First-principles data

| Formula | Space group | Functional | Remark | Highest zone-center phonon frequency [cm-1] |
|---|---|---|---|---|
| ZrWNb2 | Fm-3m | MACE-MPA-0 (machine-learned potential) | without LO-TO splitting | 189 |